Simulation summary

Q: What does r²SCAN give for a Zn atom (bonded to 4 O; 3.64 Å from the defect) at an O vacancy holding one H (charge +1; as H on metal; the missing O was bonded to 1 Ga and 2 Zn; nearest metals Ga at 1.7 Å, Zn at 1.8 Å, Zn at 2.4 Å, Zn at 3.3 Å and Zn at 3.4 Å) in low-density amorphous InGaZnO4 (5.53 g/cm³) (remark: not checked against measurements; a learned potential made the glass; without the cell's charged background, about 0.2 eV higher per unit of positive charge; with the core hole its sign may differ)?
A: The initial-state contribution to the Zn 1s binding energy shift from the average over Zn atoms in the defect-free film is 0.22 eV and the initial-state ΔBE(Zn 1s) vs. the same atom without the defect is -0.12 eV.